Formula & Symmetry & Functional & Result \\
\hline
triclinic TiSSe4O12 & P-1, triclinic & MACE-MPA-0 (machine-learned potential) & K0 36 GPa \\
Ag2TeS & Cmc21 & GGA-PBEsol & Debye temperature from elastic constants 159.3 K \\
trigonal K2RuH6 & P-3m1, trigonal & r²SCAN & strong-absorption onset (α = 10 μm⁻¹) 1.825 eV; 589 nm reflectivity 32.47 %; refractive index at a wavelength of 589 nm 3.050; imaginary part of the refractive index at 589 nm 1.290; refractive index at a wavelength of 193 nm 2.284; imaginary part of the refractive index at 193 nm 1.503 \\
orthorhombic CBrF3 & Cmc2_1, orthorhombic & HSE06+D3 & calculated minimum direct band gap 6.663 eV \\